We ran Tersoff (force field) on ordered Ge₀.₃₇₅Si₀.₆₂₅ (P3m1) (+3.38% shear strain between [1-100] and [0001]) and found that its elastic strain energy is 3.698 meV per atom and its shearing stress is 1.666 GPa. When ordered Si₀.₂₅Ge₁.₇₅Mo (Pm) (+1% biaxial strain in the (001) plane) is calculated with PET-OMAD-S (machine-learned potential), the elastic strain energy is 3.244 meV per atom and the mean in-plane stress σ_∥ (positive = tensile) is 3.354 GPa. When ordered Si₀.₅Ge₀.₂₅Sn₀.₂₅ (P3m1) (+1.5% biaxial strain in the (0001) plane) is calculated with PET-OMAD-S (machine-learned potential), the elastic strain energy is 4.488 meV per atom and the mean in-plane stress σ_∥ (positive = tensile) is 1.982 GPa. When ordered Mg₀.₂₅Zn₀.₇₅O (P3m1) (+1% biaxial strain in the (0001) plane) is calculated with DFT-PBE, the elastic strain energy is 1.639 meV per atom and the mean in-plane stress σ_∥ (positive = tensile) is 2.012 GPa. We ran DFT-PBE on tetragonal SrC₂ (-3% uniaxial strain along [110]) and found that its elastic strain energy is 6.174 meV per atom and its uniaxial stress σ (positive in tension) is -3.080 GPa. We ran EAM (force field) on PdPb₄ (Ccce) (+1% uniaxial strain along [010]) and found that its elastic strain energy is 0.077 meV per atom and its uniaxial stress σ (positive in tension) is 0.093 GPa. We ran PET-MAD-S 1.6 (machine-learned potential) on ordered Sn₀.₅Si₁.₅GeC (P3m1) (+2% biaxial strain in the (0001) plane, other dimensions held) and found that its elastic strain energy is 9.978 meV per atom and its mean in-plane stress σ_∥ (positive = tensile) is 4.538 GPa. We ran SevenNet-0+D3(BJ) (machine-learned potential) on ScYAl₂N₄ (P2/m) (-4.5% biaxial strain in the (010) plane, other dimensions held) and found that its elastic strain energy is 78.20 meV per atom and its mean in-plane stress σ_∥ (positive = tensile) is -27.57 GPa. We ran PET-MAD-S 1.6 (machine-learned potential) on TaNbMoP3 (P3m1) (+1% biaxial strain in the (0001) plane) and found that its elastic strain energy is 2.724 meV per atom and its mean in-plane stress σ_∥ (positive = tensile) is 2.814 GPa. We ran PBE+D3(BJ) on ZrSnS2Se2 (P3m1) (+1% uniaxial strain along [1-100]) and found that its elastic strain energy is 0.782 meV per atom and its uniaxial stress σ (positive in tension) is 1.088 GPa. We ran Tersoff (force field) on GeSi2 (I-4m2) (+2% uniaxial strain along [001]) and found that its elastic strain energy is 2.645 meV per atom and its uniaxial stress σ (positive in tension) is 2.053 GPa. We ran DFT-PBEsol on FeTeSe (Pmn2₁) (+1.5% uniaxial strain along [010], other dimensions held) and found that its elastic strain energy is 2.560 meV per atom and its uniaxial stress σ (positive in tension) is 3.085 GPa. When Cs2Na2Sb2O5 (Cm) (+2% biaxial strain in the (010) plane, other dimensions held) is calculated with MACE-MPA-0 (machine-learned potential), the elastic strain energy is 2.153 meV per atom and the mean in-plane stress σ_∥ (positive = tensile) is 0.647 GPa. When Ta₂Nb₂WC₅ (R3̄m) (-2% biaxial strain in the (0001) plane) is calculated with DFT-PBEsol, the elastic strain energy is 17.27 meV per atom and the mean in-plane stress σ_∥ (positive = tensile) is -12.86 GPa. When Ta₃SnS₆ (P6₃/mcm) (-1% biaxial strain in the (0001) plane) is calculated with CHGNet 0.3.0 (machine-learned potential), the elastic strain energy is 1.736 meV per atom and the mean in-plane stress σ_∥ (positive = tensile) is -1.420 GPa. When MoGeSi (I4mm) (+2% biaxial strain in the (001) plane) is calculated with PET-MAD-S 1.6 (machine-learned potential), the elastic strain energy is 15.05 meV per atom and the mean in-plane stress σ_∥ (positive = tensile) is 8.448 GPa.